## CaLiSb (space group #139)
OFR2 results
E_form: -0.86 eV per atom

## CuAlSiSe4 (space group #82)
LDA results
remark: doubtful: it includes the strain energy of another functional's geometry
E_form: -0.51 eV per atom